Simulation summary

Within HSE06+D3, BaFe2O3(OH)2·9H2O in P-1, triclinic (remark: the magnetic order is undecided) is found to have a largest local moment of 3.72 Bohr magnetons, a magnetization of 0.00 T and an energy of the lowest non-ferromagnetic order relative to the ferromagnetic state of -236 meV per magnetic atom.